Calculated properties

- reaction Ru(EtCp)(dmpd)* → Ru(EtCp)* + dmpd* on Ru(10-15) precovered with 11.8 H per nm², 1.69 nm² cell, dmpd: 2,4-dimethylpentadienyl: optB88-vdW//rev-vdW-DF2 (remark: the same calculation in rev-vdW-DF2 missed its lab check on clean surfaces' barriers) activation barrier from the adsorbed reactant 0.45 eV, energy of the transition state relative to the gas-phase reactant -2.31 eV, energy of the transition state less that on the clean surface, both relative to the gas 1.28 eV
- reaction Mo(PhEt)2* → Mo(PhEt)* + PhEt* on Mo(110) precovered with 4.6 H per nm², 1.75 nm² cell, PhEt: ethylbenzene: RPBE//rev-vdW-DF2 (remark: the path may rise further; only an estimate, as no saddle converged; the reactant is unbound in this method, so this means little) activation barrier from the adsorbed reactant 1.02 eV